Calculated properties

When ZnGa2ZrN4 (space group P3m1) is calculated with HSE, the magnetic moment is 0.00 μB/atom.
We ran r²SCAN+rVV10 on AlGe6VO16 (space group Pmmm) and found that its magnetic moment is 0.00 μB/atom.
We ran r²SCAN on LaRuGa (space group P4/nmm) and found that its magnetic moment is 0.00 μB/atom.
When LuCuIn (space group P-62m) is calculated with r²SCAN, the magnetic moment is 0.00 μB/atom.